DFT results

V5CoPt4 in P4/mmm
functional: r2SCAN
log moment slope with log volume: 5.00
hydrostatic bulk modulus: 209 GPa

hexagonal Zr5CuIn3 in P-62m, #189
functional: r2SCAN
log moment slope with log volume: 3.13
hydrostatic bulk modulus: 103 GPa

trigonal Nb3Fe8Sn in P3m1, #156
functional: r2SCAN
log moment slope with log volume: 1.18
hydrostatic bulk modulus: 159 GPa

monoclinic Cu2Cr3NbS8 in C2, #5
functional: r2SCAN
log moment slope with log volume: 0.44
hydrostatic bulk modulus: 95.9 GPa

trigonal dimanganese nitride in P-31m, #162
functional: r2SCAN
log moment slope with log volume: 0.93
hydrostatic bulk modulus: 106 GPa

orthorhombic Y2FeNiAl4 in Amm2, #38
functional: r2SCAN
log moment slope with log volume: 0.98
hydrostatic bulk modulus: 88.4 GPa

Mn3CrTe8 in R-3m
functional: r2SCAN+rVV10
log moment slope with log volume: 0.45
hydrostatic bulk modulus: 27.8 GPa

Nb6VRu in I4/mmm
functional: r2SCAN
log moment slope with log volume: 10.6
hydrostatic bulk modulus: 182 GPa

La2Co4Ge3P in P4mm
functional: r2SCAN
log moment slope with log volume: 1.22
hydrostatic bulk modulus: 108 GPa

hexagonal YCo3Zn2 in P6/mmm, #191
functional: r2SCAN
log moment slope with log volume: 0.67
hydrostatic bulk modulus: 126 GPa

tetragonal CoPt2Cu in P4/mmm, #123
functional: r2SCAN
log moment slope with log volume: 0.22
hydrostatic bulk modulus: 220 GPa

triclinic Ca3Mn2Ir2O12 in P1, #1
functional: r2SCAN+U
log moment slope with log volume: 1.69
hydrostatic bulk modulus: 141 GPa

tetragonal Sr2TiPd3Sb4 in P-4m2, #115
functional: r2SCAN
log moment slope with log volume: 1.57
hydrostatic bulk modulus: 79.5 GPa

Ba2CrTaO6 in Fm-3m
functional: r2SCAN+U
log moment slope with log volume: 0.24
hydrostatic bulk modulus: 173 GPa

hexagonal Mn4InGaC2 in P-6m2, #187
functional: r2SCAN
log moment slope with log volume: 0.71
hydrostatic bulk modulus: 147 GPa

orthorhombic Sc14ZrTi in Amm2, #38
functional: r2SCAN
log moment slope with log volume: 0.80
hydrostatic bulk modulus: 60.0 GPa